Calculations on Sb₃As₅Te₆ (Pm) with hybrid DFT (HSE06) yield a V/N of 29 A^3/atom.